First-principles data

## Ti at the Σ9 (114)[1-10] symmetric tilt grain boundary in fcc Rh, substituting on the most compressed Rh site, one solute atom per 1.23 nm²
r2SCAN results
remark: this method missed its lab check
ΔE$_{seg}$ (bulk Rh substitutional reference, negative = exothermic segregation): 0.18 eV